rhombohedral SrNiTi(PO4)3 (R3) by r2SCAN+U -> magnetic moment 0.06 μB per atom
orthorhombic Hf6MnZn5 (Immm) by r2SCAN -> magnetic moment 0.00 μB per atom